Computed values

VS(010) surface in Pnma, #62, 7.9 Å film by r2SCAN meta-GGA → density of states within about 0.2 eV of the Fermi level 1.006 states/eV per atom
Nb8Ta(100) surface in I4/mmm, #139, 9.8 Å film by r2SCAN meta-GGA → density of states within about 0.2 eV of the Fermi level 0.832 states/eV per atom
InAgAu2Sb in P3m1, #156 by MS-PBEl → density of states within about 0.2 eV of the Fermi level 0.358 states/eV per atom
Ta4Mo3 in C2/m, (100) surface, 15.2 Å film by WC → density of states within about 0.2 eV of the Fermi level 0.790 states/eV per atom
AmCl3 in P63/m, #176 by PBEsol+SOC (remark: doubtful) → density of states within about 0.2 eV of the Fermi level 1.645 states/eV per atom
SnNi2Sb in Pmmn, #59 by HISS+SOC → density of states within about 0.2 eV of the Fermi level 0.373 states/eV per atom
In2ScSe4 in R-3m, #166, atomically thin sheet, 2 layers by BEEF-vdW → density of states within about 0.2 eV of the Fermi level 0.618 states/eV per atom
Pt2Fe(001) surface in I4/mmm, #139, 11.3 Å film by r2SCAN meta-GGA → density of states within about 0.2 eV of the Fermi level 0.613 states/eV per atom, spin polarisation near the Fermi level -40.29 %, largest spin moment on one atom 3.385 μB, orbital moment of the most magnetic element 0.029 μB
Bi2Ir(001) surface in C2/m, #12, 5.8 Å film by DFT (PBEsol) (remark: doubtful: the cells may differ in a second way, such as a distortion that only some of them made, so their differences needn't come from the stated change) → density of states within about 0.2 eV of the Fermi level 0.683 states/eV per atom
Fe5O8, (110) film, about 10 Å thick, with S for the outermost O by DFT (PBEsol) → density of states within about 0.2 eV of the Fermi level 0.717 states/eV per atom, spin polarisation near the Fermi level -94.95 %, largest spin moment on one atom 3.493 μB
Pd6Ba2SiAs in R-3m, #166 by v2-sregTM → density of states within about 0.2 eV of the Fermi level 0.423 states/eV per atom
ZnZr4Mg(110) surface in P4/mmm, #123, 8.9 Å film by DFT-LDA → density of states within about 0.2 eV of the Fermi level 1.419 states/eV per atom